First-principles data

hexagonal Sc2Ru12P7 (scandium ruthenium phosphide) (space group P-6, No. 174) / r2SCAN / ħω_p 2.01 eV / v_F,rms 2.07 ×10⁵ m/s / electrical resistivity times electron MFP 27.5 ×10⁻¹⁶ Ω m² / minimum plasma frequency 1.35 eV / maximum plasma frequency 2.91 eV / figure of merit ρλ along the optimal transport axis 14.0 ×10⁻¹⁶ Ω m²
trigonal MgRhPuO6 (magnesium rhodium plutonium oxide) (space group P-31c, No. 163) / r2SCAN / effective hole mass parallel to the ab plane 2.2 mₑ / c-axis hole mass m_h,c 40 mₑ